MgYPdAu (F-43m), (110) surface, 9.6 Å film | r²SCAN | mean distance to the nearest neighbour 2.804 Å | distance between the film's outermost nuclei 7.524 Å | shortest distance between two atoms 2.775 Å
FeCo3Ni12 (P4/mmm) | MEAM (force field) | shear modulus (Hill average) 93.11 GPa | Young's modulus (Hill average) 240.6 GPa | elastic constant C11 272.5 GPa | elastic constant C12 153.7 GPa | elastic constant C13 152.3 GPa | elastic constant C33 275.0 GPa
Ca2LaBiO6 (R-3), (11-20) surface, 9.0 Å film | HISS+SOC (remark: doubtful: it includes the strain energy of another functional's geometry) | surface energy 0.98 J/m²
Sm6O6TeS2 (P-31m) | GGA-PBEsol | largest spin moment on one atom 5.073 μB
InGaAlP3 (P2_1), Tl_In, substitution level 1/8 | r²SCAN | lattice constant a 3.951 Å | lattice constant b 6.518 Å | lattice constant c 10.48 Å | mean distance from the doped site to its 4 nearest neighbours 2.582 Å | change in volume per atom 0.233 %
Ca2MgWN4 (Pmn21), (010) surface, 12.8 Å film | r²SCAN | surface energy 0.97 J/m²
(110) Y2ScZn surface (P4mm), t_film = 7.3 Å | GGA-PBEsol | density of states within about 0.2 eV of the Fermi level 1.645 states/eV per atom
CdSnGe2O7 (Imma), Si_Ge (site 1 of 2), substitution level 1/8 | HISS | calculated widest gap near the Fermi level 3.973 eV | calculated gap between filled and empty levels 3.973 eV
Ca3LaSn12 (P4/mmm) | AM05 | density of states within about 0.4 eV of the Fermi level 0.461 states/eV per atom
Ti2RuCoSi2 (Pmn2_1) | r²SCAN | lattice constant a 3.815 Å | lattice constant b 6.129 Å | lattice constant c 7.011 Å | density 6.320 g/cm³ | mean distance to the nearest neighbour 2.432 Å | shortest distance between two atoms 2.323 Å
CaPdIn4 (P2_1/m), V_In^{0} (next to 3 Ca, 6 In and 3 Pd), vs. pure elements, 24 atoms/cell | HSE (remark: doubtful: it includes the strain energy of another functional's geometry) | formation energy 1.62 eV
In7NP6 (Cm), As_P (site 3 of 3), substitution level 1/12 | MS-PBEl (remark: doubtful: it includes the strain energy of another functional's geometry) | substitution energy 0.00 eV
Ta3ReSe8 (Imm2), V_Se^{0} (site 3 of 4), 24-atom host supercell | optPBE-vdW (remark: doubtful: the average over energy may be far from the value at the Fermi level itself, and can even change the other way) | density of states within about 0.4 eV of the Fermi level 0.241 states/eV per atom
V7Rh (Im-3m), neutral vanadium-on-Rh antisite defect, 32-atom host supercell | r2SCAN+SOC | density of states within about 0.4 eV of the Fermi level 1.268 states/eV per atom
MnCo3Fe6Ni6 (I4mm) | GGA-PBEsol | density of states within about 0.4 eV of the Fermi level 1.322 states/eV per atom | spin polarisation near the Fermi level -9.74 % | largest spin moment on one atom 2.341 μB
RuO2 (Pa-3), Si substituting for O, 6.25% Si | MS0 | density of states within about 0.4 eV of the Fermi level 0.478 states/eV per atom
(110) fluorite protactinium dioxide surface, t_film = 3.8 Å | r2SCAN+SOC | work function 2.25 eV
germanium monoxide, freestanding sheet | r²SCAN | electron affinity 2.86 eV
InGa5Se2S4 (Cm), Cl_Se (site 2 of 2), substitution level 1/6 | HSE06+D3(BJ) (remark: doubtful: it includes the strain energy of another functional's geometry) | substitution energy 1.43 eV
Sc2ZrAl5 (I4/mmm) | optB88-vdW (remark: doubtful: it includes the strain energy of another functional's geometry) | formation energy -0.50 eV per atom
PbB2Se4 (I422), (100) surface, 14.8 Å film | GGA-PBEsol | electron affinity 3.89 eV
Zr2Ti3RuN6 (C2/m) | SG4 | calculated band gap 0.00 eV
ScIrCoIn (F-43m) | vdW-DF3-opt2 | density of states within about 0.4 eV of the Fermi level 0.437 states/eV per atom
monoclinic aluminum niobate, P_O (site 1 of 4), substitution level 1/32 | GGA-PBEsol | net spin moment of the cell 1 μB | largest spin moment on one atom 0.388 μB